Calculated properties

Formula & Case & Method & Cu 2p3/2 BE (vs. E_F, one-point calibration to experiment) [eV] & Cu 2p3/2 chemical shift referenced to the substrate's own Cu 2p3/2 line [eV] & Cu 2p3/2 BE shift from the substrate line (initial-state part only) [eV] & Final-state contribution to the Cu 2p3/2 core-level shift relative to the substrate peak [eV] \\
\hline
adsorbate-free Cu (111) facet & surface Cu atom (bonded to 9 Cu, and to O of the adsorbate; level with the adsorbate-free surface's top heavy atom; one of 3 alike) beside intact adsorbed OH, coverage 1.14 × 10¹⁴ cm⁻² & r²SCAN ΔSCF on r²SCAN+rVV10 geometries & 932.38 & -0.42 & -0.42 & 0.00 \\